Relaxed structures from a DFT study of SiH2I2 adsorbed on Ni/Si-terminated NiSi(111) precovered with 8.6 CO per nm²

They can include metastable forms and reference structures, such as a clean host or a free molecule. Learned potentials proposed many of the starting structures, and made any amorphous part.

A slab (C10H2I2Ni42O10Si49), relaxed in rev-vdW-DF2 with the first 51 atoms held:
115
Lattice="12.2077 0 0 -3.6401 9.4845 0 0 0 27.5" pbc="T T F"
Si 10.925 0.632 6
Si 5.643 3.794 6
Si 0.36 6.955 6
Ni 10.224 2.833 6.214
Ni 4.942 5.995 6.214
Ni -0.341 9.156 6.214
Si 5.426 0.475 6.349
Si 0.144 3.637 6.349
Si 7.069 6.798 6.349
Si 1.746 1.488 6.425
Si 8.671 4.65 6.425
Si 3.389 7.811 6.425
Ni 3.874 2.291 6.56
Ni -1.409 5.453 6.56
Ni 5.516 8.614 6.56
Si 8.455 1.331 6.774
Si 3.172 4.492 6.774
Si -2.11 7.654 6.774
Ni 6.365 2.25 7.511
Ni 1.083 5.412 7.511
Ni 8.008 8.573 7.511
Ni -0.119 1.743 7.78
Ni 6.806 4.905 7.78
Ni 1.523 8.066 7.78
Si 9.998 2.662 8.517
Si 4.716 5.824 8.517
Si -0.567 8.985 8.517
Ni 2.372 1.702 8.731
Ni 9.297 4.863 8.731
Ni 4.015 8.025 8.731
Si 6.102 0.357 8.942
Si 4.499 2.505 8.866
Si 0.82 3.518 8.942
Si -0.783 5.667 8.866
Si 7.745 6.68 8.942
Si 6.142 8.828 8.866
Ni 8.229 1.16 9.077
Ni 2.947 4.321 9.077
Ni -2.336 7.483 9.077
Si 0.603 0.2 9.291
Si 7.528 3.361 9.291
Si 2.246 6.522 9.291
Ni 10.721 1.119 10.028
Ni 5.438 4.28 10.028
Ni 0.156 7.441 10.028
Ni 4.236 0.612 10.296
Ni -1.046 3.773 10.296
Ni 5.879 6.934 10.296
Si 2.147 1.531 11.033
Si 9.072 4.692 11.033
Si 3.789 7.854 11.033
Ni 8.356 6.858 11.204
Ni 6.682 0.577 11.285
Ni 1.388 3.744 11.305
Si 8.839 1.381 11.352
Si 5.198 2.417 11.431
Si 3.563 4.556 11.378
Si -1.705 7.676 11.397
Si 6.858 8.703 11.435
Ni 2.041 6.33 11.464
Ni 7.303 3.205 11.635
Si -0.074 5.548 11.552
Ni -3.25 9.473 11.621
Si -0.292 2.236 11.874
Si 6.499 5.419 11.893
Si 1.312 8.509 11.88
Ni 9.75 3.108 12.595
Ni 4.966 8.918 12.64
Ni -0.793 9.461 12.576
Ni 3.317 2.643 12.651
Ni -1.995 5.781 12.826
Ni 4.289 6.291 12.778
Si 8.163 6.617 13.515
Si 6.458 0.335 13.613
Si 2.184 6.576 13.722
Ni 5.871 2.591 13.82
Si 1.139 3.665 13.777
Si 0.942 0.445 13.868
Si 9.517 1.154 13.887
Si 7.908 3.811 13.869
Ni 7.414 8.826 13.865
Si 4.195 4.334 14.004
Si -1.103 7.557 13.975
Ni -0.608 2.099 14.248
Si 3.877 1.223 14.261
Ni 6.224 5.427 14.31
Si 5.357 7.568 14.347
Ni 1.028 8.525 14.289
Si -1.54 4.241 14.404
Ni 0.173 5.729 14.505
C 8.049 0.147 14.552
C 2.776 3.238 14.582
C -2.024 8.698 15.279
O 3.066 2.145 15.461
O 4.608 8.59 15.501
C 6.165 2.383 15.566
C 9.127 4.033 15.563
C 7.373 8.642 15.641
C -0.436 2.132 16.037
C 6.349 5.52 16.097
C 1.237 8.598 16.064
C -0.112 5.773 16.274
O -1.989 8.732 16.478
O 6.307 2.207 16.695
O 8.858 3.958 16.719
O 7.407 8.539 16.788
O -0.266 2.189 17.169
O 6.469 5.607 17.233
O 1.4 8.651 17.198
O -0.335 5.8 17.402
I 3.077 4.462 17.882
I 4.499 8.058 19.201
Si 2.93 6.226 19.603
H 1.546 6.762 19.571
H 3.256 5.593 20.905

A slab (C10H2I2Ni42O10Si49), relaxed in rev-vdW-DF2 with the first 51 atoms held:
115
Lattice="12.2077 0 0 -3.6401 9.4845 0 0 0 27.5" pbc="T T F"
Si 10.925 0.632 6
Si 5.643 3.794 6
Si 0.36 6.955 6
Ni 10.224 2.833 6.214
Ni 4.942 5.995 6.214
Ni -0.341 9.156 6.214
Si 5.426 0.475 6.349
Si 0.144 3.637 6.349
Si 7.069 6.798 6.349
Si 1.746 1.488 6.425
Si 8.671 4.65 6.425
Si 3.389 7.811 6.425
Ni 3.874 2.291 6.56
Ni -1.409 5.453 6.56
Ni 5.516 8.614 6.56
Si 8.455 1.331 6.774
Si 3.172 4.492 6.774
Si -2.11 7.654 6.774
Ni 6.365 2.25 7.511
Ni 1.083 5.412 7.511
Ni 8.008 8.573 7.511
Ni -0.119 1.743 7.78
Ni 6.806 4.905 7.78
Ni 1.523 8.066 7.78
Si 9.998 2.662 8.517
Si 4.716 5.824 8.517
Si -0.567 8.985 8.517
Ni 2.372 1.702 8.731
Ni 9.297 4.863 8.731
Ni 4.015 8.025 8.731
Si 6.102 0.357 8.942
Si 4.499 2.505 8.866
Si 0.82 3.518 8.942
Si -0.783 5.667 8.866
Si 7.745 6.68 8.942
Si 6.142 8.828 8.866
Ni 8.229 1.16 9.077
Ni 2.947 4.321 9.077
Ni -2.336 7.483 9.077
Si 0.603 0.2 9.291
Si 7.528 3.361 9.291
Si 2.246 6.522 9.291
Ni 10.721 1.119 10.028
Ni 5.438 4.28 10.028
Ni 0.156 7.441 10.028
Ni 4.236 0.612 10.296
Ni -1.046 3.773 10.296
Ni 5.879 6.934 10.296
Si 2.147 1.531 11.033
Si 9.072 4.692 11.033
Si 3.789 7.854 11.033
Ni 8.355 6.857 11.204
Ni 6.682 0.578 11.284
Ni 1.388 3.744 11.305
Si 8.839 1.383 11.352
Si 5.198 2.417 11.43
Si 3.564 4.556 11.379
Si -1.706 7.676 11.397
Si 6.856 8.703 11.437
Ni 2.041 6.33 11.463
Ni 7.303 3.206 11.636
Si -0.074 5.548 11.554
Ni -3.251 9.473 11.62
Si -0.293 2.236 11.874
Si 6.498 5.42 11.894
Si 1.312 8.509 11.879
Ni 3.32 2.642 12.649
Ni 9.748 3.109 12.597
Ni 4.963 8.922 12.641
Ni -0.795 9.459 12.576
Ni -1.996 5.782 12.827
Ni 4.288 6.29 12.779
Si 8.162 6.623 13.514
Si 6.456 0.34 13.612
Si 2.181 6.574 13.72
Ni 5.865 2.594 13.822
Si 1.134 3.667 13.77
Si 0.939 0.443 13.867
Si 9.513 1.156 13.892
Si 7.905 3.813 13.868
Ni 7.41 8.828 13.869
Si 4.189 4.336 14.012
Si -1.104 7.557 13.978
Ni -0.611 2.1 14.247
Si 3.871 1.222 14.262
Ni 6.222 5.43 14.311
Si 5.356 7.571 14.344
Ni 1.028 8.526 14.286
Si -1.543 4.242 14.407
Ni 0.171 5.729 14.503
C 8.044 0.147 14.556
C 2.769 3.234 14.574
C -2.026 8.697 15.282
O 3.053 2.144 15.456
O 4.603 8.586 15.503
C 6.164 2.394 15.567
C 9.12 4.051 15.563
C 7.365 8.661 15.647
C -0.416 2.143 16.034
C 6.348 5.561 16.092
C 1.284 8.607 16.055
C -0.091 5.775 16.278
O -1.994 8.732 16.48
O 6.314 2.224 16.696
O 8.841 4.003 16.718
O 7.389 8.57 16.795
O -0.222 2.211 17.162
O 6.461 5.703 17.226
O 1.506 8.676 17.178
O -0.293 5.798 17.408
I 3.146 4.438 17.866
H 4.033 7.539 18.198
Si 3.74 6.451 19.168
H 4.921 6.11 20
I 1.906 7.136 20.629

A slab (C10H2I2Ni42O10Si49), relaxed in rev-vdW-DF2 with the first 51 atoms held:
115
Lattice="12.2077 0 0 -3.6401 9.4845 0 0 0 27.5" pbc="T T F"
Si 10.925 0.632 6
Si 5.643 3.794 6
Si 0.36 6.955 6
Ni 10.224 2.833 6.214
Ni 4.942 5.995 6.214
Ni -0.341 9.156 6.214
Si 5.426 0.475 6.349
Si 0.144 3.637 6.349
Si 7.069 6.798 6.349
Si 1.746 1.488 6.425
Si 8.671 4.65 6.425
Si 3.389 7.811 6.425
Ni 3.874 2.291 6.56
Ni -1.409 5.453 6.56
Ni 5.516 8.614 6.56
Si 8.455 1.331 6.774
Si 3.172 4.492 6.774
Si -2.11 7.654 6.774
Ni 6.365 2.25 7.511
Ni 1.083 5.412 7.511
Ni 8.008 8.573 7.511
Ni -0.119 1.743 7.78
Ni 6.806 4.905 7.78
Ni 1.523 8.066 7.78
Si 9.998 2.662 8.517
Si 4.716 5.824 8.517
Si -0.567 8.985 8.517
Ni 2.372 1.702 8.731
Ni 9.297 4.863 8.731
Ni 4.015 8.025 8.731
Si 6.102 0.357 8.942
Si 4.499 2.505 8.866
Si 0.82 3.518 8.942
Si -0.783 5.667 8.866
Si 7.745 6.68 8.942
Si 6.142 8.828 8.866
Ni 8.229 1.16 9.077
Ni 2.947 4.321 9.077
Ni -2.336 7.483 9.077
Si 0.603 0.2 9.291
Si 7.528 3.361 9.291
Si 2.246 6.522 9.291
Ni 10.721 1.119 10.028
Ni 5.438 4.28 10.028
Ni 0.156 7.441 10.028
Ni 4.236 0.612 10.296
Ni -1.046 3.773 10.296
Ni 5.879 6.934 10.296
Si 2.147 1.531 11.033
Si 9.072 4.692 11.033
Si 3.789 7.854 11.033
Ni 8.356 6.858 11.202
Ni 6.682 0.577 11.283
Ni 1.388 3.745 11.306
Si 8.838 1.381 11.352
Si 5.197 2.417 11.431
Si 3.564 4.557 11.379
Si -1.706 7.677 11.396
Si 6.856 8.703 11.438
Ni 2.04 6.331 11.463
Ni 7.302 3.204 11.635
Si -0.075 5.548 11.552
Ni -3.251 9.473 11.62
Si -0.292 2.237 11.874
Si 6.499 5.42 11.892
Si 1.312 8.509 11.881
Ni 9.748 3.108 12.594
Ni 4.963 8.921 12.642
Ni -0.794 9.46 12.577
Ni 3.32 2.642 12.652
Ni -1.996 5.783 12.825
Ni 4.286 6.291 12.781
Si 8.164 6.626 13.512
Si 6.455 0.343 13.612
Si 2.177 6.57 13.722
Ni 5.863 2.596 13.824
Si 1.134 3.671 13.771
Si 0.94 0.443 13.868
Si 9.513 1.156 13.891
Si 7.904 3.807 13.867
Ni 7.41 8.828 13.871
Si 4.189 4.339 14.014
Si -1.105 7.559 13.976
Ni -0.61 2.1 14.245
Si 3.867 1.222 14.267
Ni 6.229 5.429 14.305
Si 5.355 7.569 14.345
Ni 1.029 8.527 14.289
Si -1.545 4.241 14.403
Ni 0.164 5.731 14.508
C 8.044 0.148 14.555
C 2.768 3.236 14.575
C -2.028 8.696 15.282
O 3.052 2.149 15.461
O 4.601 8.587 15.502
C 6.148 2.396 15.571
C 9.124 4.027 15.563
C 7.362 8.671 15.65
C -0.413 2.147 16.032
C 6.398 5.564 16.083
C 1.29 8.589 16.056
C -0.13 5.784 16.277
O -1.996 8.729 16.48
O 6.289 2.227 16.701
O 8.855 3.945 16.718
O 7.385 8.589 16.799
O -0.218 2.22 17.16
O 6.572 5.706 17.208
O 1.515 8.635 17.181
O -0.363 5.817 17.402
I 3.155 4.75 17.705
H 4.371 7.721 18.161
Si 3.736 6.732 19.069
H 2.479 7.235 19.675
I 5.306 6.145 20.846

A slab (C10H2I2Ni42O10Si49), relaxed in rev-vdW-DF2 with the first 51 atoms held:
115
Lattice="12.2077 0 0 -3.6401 9.4845 0 0 0 27.5" pbc="T T F"
Si 10.925 0.632 6
Si 5.643 3.794 6
Si 0.36 6.955 6
Ni 10.224 2.833 6.214
Ni 4.942 5.995 6.214
Ni -0.341 9.156 6.214
Si 5.426 0.475 6.349
Si 0.144 3.637 6.349
Si 7.069 6.798 6.349
Si 1.746 1.488 6.425
Si 8.671 4.65 6.425
Si 3.389 7.811 6.425
Ni 3.874 2.291 6.56
Ni -1.409 5.453 6.56
Ni 5.516 8.614 6.56
Si 8.455 1.331 6.774
Si 3.172 4.492 6.774
Si -2.11 7.654 6.774
Ni 6.365 2.25 7.511
Ni 1.083 5.412 7.511
Ni 8.008 8.573 7.511
Ni -0.119 1.743 7.78
Ni 6.806 4.905 7.78
Ni 1.523 8.066 7.78
Si 9.998 2.662 8.517
Si 4.716 5.824 8.517
Si -0.567 8.985 8.517
Ni 2.372 1.702 8.731
Ni 9.297 4.863 8.731
Ni 4.015 8.025 8.731
Si 6.102 0.357 8.942
Si 4.499 2.505 8.866
Si 0.82 3.518 8.942
Si -0.783 5.667 8.866
Si 7.745 6.68 8.942
Si 6.142 8.828 8.866
Ni 8.229 1.16 9.077
Ni 2.947 4.321 9.077
Ni -2.336 7.483 9.077
Si 0.603 0.2 9.291
Si 7.528 3.361 9.291
Si 2.246 6.522 9.291
Ni 10.721 1.119 10.028
Ni 5.438 4.28 10.028
Ni 0.156 7.441 10.028
Ni 4.236 0.612 10.296
Ni -1.046 3.773 10.296
Ni 5.879 6.934 10.296
Si 2.147 1.531 11.033
Si 9.072 4.692 11.033
Si 3.789 7.854 11.033
Ni 8.355 6.858 11.204
Ni 6.681 0.578 11.286
Ni 1.388 3.742 11.299
Si 8.839 1.382 11.352
Si 5.197 2.418 11.432
Si 3.564 4.558 11.378
Si -1.706 7.674 11.398
Si 6.858 8.703 11.435
Ni 2.041 6.33 11.464
Ni 7.304 3.205 11.636
Si -0.072 5.545 11.559
Ni -3.25 9.472 11.62
Si -0.293 2.235 11.872
Si 6.5 5.419 11.893
Si 1.31 8.509 11.877
Ni 3.313 2.649 12.65
Ni 9.75 3.11 12.597
Ni 4.966 8.918 12.64
Ni -0.795 9.461 12.575
Ni -1.994 5.78 12.829
Ni 4.293 6.29 12.778
Si 8.164 6.619 13.515
Si 6.458 0.331 13.611
Si 2.198 6.595 13.722
Ni 5.873 2.589 13.819
Si 1.141 3.656 13.769
Si 0.942 0.442 13.867
Si 9.517 1.155 13.886
Si 7.911 3.814 13.871
Ni 7.414 8.826 13.866
Si 4.196 4.331 14.011
Si -1.103 7.555 13.978
Ni -0.608 2.097 14.247
Si 3.881 1.225 14.251
Ni 6.223 5.427 14.311
Si 5.358 7.569 14.349
Ni 1.023 8.528 14.287
Si -1.536 4.242 14.408
Ni 0.188 5.724 14.48
C 8.049 0.148 14.551
C 2.774 3.238 14.586
C -2.027 8.695 15.279
O 3.061 2.135 15.453
O 4.608 8.593 15.502
C 6.196 2.372 15.558
C 9.13 4.043 15.567
C 7.37 8.636 15.643
C -0.428 2.128 16.035
C 6.334 5.511 16.098
C 1.178 8.65 16.067
C 0.028 5.736 16.265
O -1.995 8.727 16.477
O 6.361 2.184 16.682
O 8.858 3.981 16.723
O 7.402 8.525 16.789
O -0.247 2.183 17.166
O 6.436 5.59 17.237
O 1.287 8.757 17.203
O -0.06 5.725 17.41
I 3.244 3.996 18.125
I 4.203 7.833 19.108
Si 4.043 5.518 19.888
H 5.397 5.061 20.293
H 3.077 5.461 21.014

A slab (C10H2I2Ni42O10Si49), relaxed in rev-vdW-DF2 with the first 51 atoms held:
115
Lattice="12.2077 0 0 -3.6401 9.4845 0 0 0 27.5" pbc="T T F"
Si 10.925 0.632 6
Si 5.643 3.794 6
Si 0.36 6.955 6
Ni 10.224 2.833 6.214
Ni 4.942 5.995 6.214
Ni -0.341 9.156 6.214
Si 5.426 0.475 6.349
Si 0.144 3.637 6.349
Si 7.069 6.798 6.349
Si 1.746 1.488 6.425
Si 8.671 4.65 6.425
Si 3.389 7.811 6.425
Ni 3.874 2.291 6.56
Ni -1.409 5.453 6.56
Ni 5.516 8.614 6.56
Si 8.455 1.331 6.774
Si 3.172 4.492 6.774
Si -2.11 7.654 6.774
Ni 6.365 2.25 7.511
Ni 1.083 5.412 7.511
Ni 8.008 8.573 7.511
Ni -0.119 1.743 7.78
Ni 6.806 4.905 7.78
Ni 1.523 8.066 7.78
Si 9.998 2.662 8.517
Si 4.716 5.824 8.517
Si -0.567 8.985 8.517
Ni 2.372 1.702 8.731
Ni 9.297 4.863 8.731
Ni 4.015 8.025 8.731
Si 6.102 0.357 8.942
Si 4.499 2.505 8.866
Si 0.82 3.518 8.942
Si -0.783 5.667 8.866
Si 7.745 6.68 8.942
Si 6.142 8.828 8.866
Ni 8.229 1.16 9.077
Ni 2.947 4.321 9.077
Ni -2.336 7.483 9.077
Si 0.603 0.2 9.291
Si 7.528 3.361 9.291
Si 2.246 6.522 9.291
Ni 10.721 1.119 10.028
Ni 5.438 4.28 10.028
Ni 0.156 7.441 10.028
Ni 4.236 0.612 10.296
Ni -1.046 3.773 10.296
Ni 5.879 6.934 10.296
Si 2.147 1.531 11.033
Si 9.072 4.692 11.033
Si 3.789 7.854 11.033
Ni 1.432 3.721 11.19
Ni 8.374 6.878 11.209
Ni 6.709 0.571 11.295
Si 8.855 1.349 11.394
Si 3.562 4.546 11.355
Si -1.716 7.702 11.38
Si 5.186 2.396 11.488
Si -0.109 5.532 11.505
Si 6.89 8.703 11.457
Ni 0.41 0.037 11.612
Ni 7.307 3.159 11.636
Ni 2.009 6.343 11.59
Si 6.601 5.389 11.753
Si -0.316 2.247 11.86
Si 1.327 8.558 11.857
Ni 4.439 6.306 12.539
Ni 9.771 3.15 12.591
Ni -0.784 9.476 12.57
Ni 5.011 8.858 12.698
Ni 3.295 2.685 12.764
Ni -2.027 5.79 12.811
Si 1.267 3.542 13.527
Si 8.122 6.63 13.539
Si 6.607 0.319 13.646
Si 9.565 1.189 13.831
Ni 7.523 8.94 13.811
Si 7.935 3.72 13.905
Si 4.217 4.422 13.91
Ni 0.513 5.769 13.862
Si 2.602 6.715 13.933
Si -1.016 7.537 13.857
Si 1.071 0.481 14.04
Ni 5.758 2.645 13.979
Ni 6.322 5.262 13.958
Ni -0.578 2.148 14.218
Ni 1.109 8.446 14.242
Si 3.916 1.143 14.252
Si 5.678 7.398 14.34
Si -1.528 4.332 14.472
C 8.013 0.898 15
C -2.188 8.279 15.234
C 3.214 5.332 15.323
C 2.529 1.296 15.574
C 9.062 4.043 15.597
C -0.103 5.268 15.592
C 6.806 8.426 15.56
C 5.733 2.637 15.775
C -0.651 2.144 16.022
C 1.1 8.468 16.043
O 7.947 0.729 16.192
O -2.364 8.071 16.392
O 3.034 5.204 16.492
O 2.275 1.606 16.681
O 8.795 3.955 16.747
O 0.134 5.383 16.736
O 7.085 8.648 16.679
O 5.687 2.637 16.922
H 6.268 5.71 16.936
O -0.724 2.144 17.164
O 1.095 8.483 17.188
Si 6.063 5.871 18.414
I 4.386 7.631 18.73
H 5.546 4.615 19.012
I 8.209 6.425 19.442
